Calculations on fluorine abstraction from adsorbed Al(N(CH$_{3}$)$_{2}$)2F by the aluminum/ruthenium-terminated (110) face of RuAl to leave Al(N(CH$_{3}$)$_{2}$)2 and F on the surface with rev-vdW-DF2 (remark: this method missed its lab check) yield a transition-state energy relative to the adsorbed reactant of 1.28 eV and a saddle-point energy with respect to the gaseous reactant of -1.60 eV.
Calculations on SiH$_{4}$* → SiH$_{3}$* + H* on Si-terminated IrSi(011) (b < a < c) with 7.6 Si nm⁻² preadsorbed (1.57 nm² cell) with r2SCAN+rVV10//rev-vdW-DF2 (remark: the same calculation in rev-vdW-DF2 missed its lab check on clean surfaces' barriers) yield a transition-state energy relative to the adsorbed reactant of 0.20 eV, a reverse activation barrier from the separately adsorbed products of 1.37 eV and a saddle-point energy with respect to the gaseous reactant of -0.12 eV.
With optB88-vdW//rev-vdW-DF2, we obtain for the reaction SiI3CH3* → SiI2CH3* + I* on Mo/Si-terminated tetragonal MoSi2(110) (remark: the same calculation in rev-vdW-DF2 missed its lab check; the saddle has no imaginary mode on a rigid slab; the barrier may be too low, as DFT didn't follow the whole path; an earlier saddle may be higher) a transition-state energy relative to the adsorbed reactant of 0.32 eV and a saddle-point energy with respect to the gaseous reactant of -2.62 eV.
With optB88-vdW//rev-vdW-DF2, we obtain for the reaction N2H4* → NH2NH* + H* on Rh(111) precovered with 1.9 (EtCp) per nm² (1.57 nm² cell) (remark: the same calculation in rev-vdW-DF2 missed its lab check on clean surfaces' barriers) a transition-state energy relative to the adsorbed reactant of 0.88 eV and a reverse activation barrier from the separately adsorbed products of 1.06 eV.
With rev-vdW-DF2, we obtain for the reaction Ir(MeCp)(cod)* → Ir(cyclo[CCH2CH2CHCHCH2CH2CH])(MeCp)* + H* on Ir(211) (cod: 1,5-cyclooctadiene) (remark: this method missed its lab check; an adsorbate's ring lies on the surface, and has nearly left its metal) a transition-state energy relative to the adsorbed reactant of 0.33 eV.
Calculations on the reaction TaH3Cp2* → TaH3(Cp)* + (Cp)* on N-terminated ε-TaN(10-11) with rev-vdW-DF2 (remark: this method missed its lab check; an adsorbate's ring lies on the surface, and has nearly left its metal; it probably has a faster way to split) yield a transition-state energy relative to the adsorbed reactant of 0.54 eV.
Calculations on the reaction ZrCl4* → ZrCl3* + Cl* on Al-terminated D023-ZrAl3(110) with RPBE//rev-vdW-DF2 yield a transition-state energy relative to the adsorbed reactant of 0.81 eV and a saddle-point energy with respect to the gaseous reactant of -0.30 eV.
Calculations on the reaction SiH2CH3* → SiHCH3* + H* on Si/Ti-terminated C54-TiSi2(131) (axes a < b < c) with rev-vdW-DF2 (remark: this method missed its lab check) yield a transition-state energy relative to the adsorbed reactant of 0.34 eV.
With r2SCAN+rVV10//rev-vdW-DF2, we obtain for CH$_{2}$NH$_{2}$_ads → CH$_{2}$_ads + NH$_{2}$_ads on ScSi(010) (Sc/Si-term., c < a < b) (remark: the same calculation in rev-vdW-DF2 missed its lab check) a transition-state energy relative to the adsorbed reactant of 1.26 eV.
With r2SCAN+rVV10//rev-vdW-DF2, we obtain for the dissociation of adsorbed Al(CH3)Cl2 into adsorbed AlCl2 and CH3 on the Al-terminated Ni2Al3(10-11) surface (remark: the same calculation in rev-vdW-DF2 missed its lab check) a transition-state energy relative to the adsorbed reactant of 0.68 eV and a saddle-point energy with respect to the gaseous reactant of -1.79 eV.
Calculations on the reaction Cu(hfac)(cod)* → Cu(CF3C(O)CC(CF3)O)(cod)* + H* on Al-terminated θ-CuAl2(001) precovered with 21.9 Cu per nm² (1.83 nm² cell, cod: 1,5-cyclooctadiene, hfac: hexafluoroacetylacetonate) with r2SCAN+rVV10//rev-vdW-DF2 (remark: the same calculation in rev-vdW-DF2 missed its lab check on clean surfaces' barriers; the surface itself rearranges; the layer rearranges into a lower form than its reference; an adsorbed state may be short-lived; it may split as it lands; the barrier may be far too high, as the path may not begin at the reactant's lowest pose; counts from the reactant's rearranged layer; the top may be too high, as its layer is in a higher form than the reactant's; the layer is metastable) yield a transition-state energy relative to the adsorbed reactant of 1.28 eV.
Calculations on the reaction [CH3][N]1[SiH]2[N]([CH3])[C]12[CH3]* → [CH3][N]1[Si]2[N]([CH3])[C]12[CH3]* + H* on Co(0001) with RPBE//rev-vdW-DF2 (remark: it probably has a faster way to split) yield a transition-state energy relative to the adsorbed reactant of 0.01 eV and a saddle-point energy with respect to the gaseous reactant of -2.27 eV.